Simulation summary

Task: estimate the an optimally tuned hybrid (PBE-based, with a spin-orbit correction) result for Ge2PoO6 in P-31m.
Answer: calculated difference between the minimum direct gap and the fundamental gap with the optimally tuned hybrid functional 0.14 eV

Task: estimate the an optimally tuned hybrid (PBE-based, with a spin-orbit correction) result for Bi12SnO20 in I23.
Answer: calculated difference between the minimum direct gap and the fundamental gap with the optimally tuned hybrid functional 0.22 eV

Q: What does an optimally tuned hybrid (PBE-based, with a spin-orbit correction) give for trigonal SnCdTeO6 in P312, trigonal?
A: The calculated difference between the minimum direct gap and the fundamental gap with the optimally tuned hybrid functional is 0.46 eV.

Task: estimate the an optimally tuned hybrid (PBE-based, with a spin-orbit correction) result for triclinic Ga2SiO5 in P-1, triclinic.
Answer: calculated difference between the minimum direct gap and the fundamental gap with the optimally tuned hybrid functional 0.06 eV

Task: estimate the an optimally tuned hybrid (PBE-based, with a spin-orbit correction) result for anti-CdCl2-type dicesium oxide.
Answer: calculated difference between the minimum direct gap and the fundamental gap with the optimally tuned hybrid functional 0.62 eV

Q: What does an optimally tuned hybrid (PBE-based, with a spin-orbit correction) give for monoclinic Fr2PoO3 in P21/c, monoclinic?
A: The calculated difference between the minimum direct gap and the fundamental gap with the optimally tuned hybrid functional is 0.00 eV.

Task: estimate the an optimally tuned hybrid (PBE-based, with a spin-orbit correction) result for orthorhombic thallium(III) oxychloride in Pmmn, orthorhombic.
Answer: calculated difference between the minimum direct gap and the fundamental gap with the optimally tuned hybrid functional 0.35 eV

Task: estimate the an optimally tuned hybrid (PBE-based, with a spin-orbit correction) result for Mg3ZnO4 in I4/mmm.
Answer: calculated difference between the minimum direct gap and the fundamental gap with the optimally tuned hybrid functional 1.03 eV

Task: estimate the an optimally tuned hybrid (PBE-based, with a spin-orbit correction) result for tetragonal LaTlF4 in P4/mmm, tetragonal.
Answer: calculated difference between the minimum direct gap and the fundamental gap with the optimally tuned hybrid functional 0.54 eV

Task: estimate the an optimally tuned hybrid (PBE-based, with a spin-orbit correction) result for rhombohedral Mg2Cu2Se3 in R-3m, rhombohedral.
Answer: calculated difference between the minimum direct gap and the fundamental gap with the optimally tuned hybrid functional 0.18 eV

Q: What does an optimally tuned hybrid (PBE-based, with a spin-orbit correction) give for tetragonal ZrMgN2 in I41/amd, tetragonal?
A: The calculated difference between the minimum direct gap and the fundamental gap with the optimally tuned hybrid functional is 0.00 eV.

Q: What does an optimally tuned hybrid (PBE-based, with a spin-orbit correction) give for PbCuSeF in P4/nmm?
A: The calculated difference between the minimum direct gap and the fundamental gap with the optimally tuned hybrid functional is 0.38 eV.